Calculated properties

Pt4ZnAu3 in Fmm2 | DFT (r2SCAN) | crystallographic density Dx 18.75 g/cm^3 | average nearest-neighbour interatomic distance 2.762 Å | lattice parameter a 5.604 Å | cell length b 7.948 Å | lattice constant c 11.42 Å | mean interatomic distance between zinc and its 12 nearest neighbouring atoms 2.819 Å
V3N2 in R-3c, (0001) facet, film 7.1 angstroms in thickness | DFT-LDA | E_vac − EF 5.43 eV
Co6BSi2 in P-62m | OFR2 | electronic density of states near the Fermi level (within about 0.4 eV) 0.945 states/eV per atom | spin polarization near the Fermi level -51.50 % | maximum local spin moment 1.075 μB
InGa5PSb5 in P3m1, neutral indium-on-gallium antisite defect (site 3 of 5), 36-atom simulation cell | DFT (r2SCAN) | avg. 1NN radial relaxation around the defect (+ outward, − inward) 0.136 Å | largest displacement magnitude among host-lattice atoms 0.142 Å
WMoSSe3 in P21/m | GFN1-xTB (tight binding) (remark: doubtful: it relaxed to a cell whose proportions differ from the given one's by over 8%) | calculated maximum gap around the Fermi energy 1.262 eV | calculated energy gap between occupied and unoccupied states 1.262 eV
Sc2Cr2CSi2 in C2/m | DFT-LDA | electronic density of states near the Fermi level (within about 0.4 eV) 0.462 states/eV per atom
Li2Sb in P31c, Cd substituting for Li (13-fold site), 1 in 36 | DFT-LDA (remark: doubtful: it includes the strain energy of another functional's geometry) | substitution energy 0.65 eV
VNbO4 in I4_1/a, (001) facet, film 10.1 angstroms in thickness | WC | maximum local spin moment 1.792 μB
BiI2Br in P1 | HSE06+D3(BJ) (remark: doubtful) | harmonic mean of the directional hole effective masses 0.928 m0
ordered GeHf0.5Ti0.5O3 in R3m | hybrid DFT (HSE06) (remark: doubtful) | me* 1.46 m0
ordered In0.6Ga0.4P0.4As0.6 in Cm, (010) facet, film 4.1 angstroms in thickness | HISS | calculated direct gap Eg,dir 2.693 eV
VFeIrRh in I-4m2, substitutional aluminum on the iron site, 1 in every 8 substituted | DFT (r2SCAN) (remark: doubtful) | electronic density of states near the Fermi level (within about 0.4 eV) 0.700 states/eV per atom | spin polarization near the Fermi level -0.11 % | net μ_spin per cell 2.953 μB | maximum local spin moment 3.185 μB